With HSE, we obtain for Ti3TaC3 [Cmcm] (-0.8% biaxial strain in the (010) plane) a DOS near EF (about ±0.4 eV) of 0.270 states/eV per atom, a strain energy per atom of 2.461 meV/atom and a mean in-plane normal stress in the tension-positive convention of -4.384 GPa.